First-principles data

non-crystalline InGaZnO4, Ga atom (neighbours O at 1.88, 1.89, 2.08 and 2.22 Å; H at 1.54 Å; nearest metal Zn at 2.90 Å; 1.54 Å from the defect) at interstitial H (charge -1; as H on metal; nearest metals Ga at 1.5 Å, Zn at 2.3 Å, Ga at 2.5 Å, Ga at 2.9 Å and Zn at 3.0 Å) by HSE06 on r²SCAN geometries (remark: such values missed their lab check; a learned potential made the glass; the structure isn't a minimum in HSE06; usually not the lowest form at this charge) -> ⁷¹Ga NMR quadrupolar coupling parameter C_Q -37.7 MHz, η (EFG) 0.41
Q³ α-cristobalite SiO2(101) surface (4.9 SiOH nm⁻²), band of the bend of CH bonded to two C and Hf (mixed with the Si-O stretch of OH bonded to Si; the 5th highest in wavenumber of 6 such; 2 modes per cell) at the reacting site after the step O-H* + HfCp(NMe2)3 → O-Hf(C5H5)(NMe2)2* + HNMe2, A_cell = 1.6 nm² by DFT-PBEsol (remark: not checked against measurements; the product may have lower forms) -> IR intensity per cell with the field normal to the surface 8.0 km/mol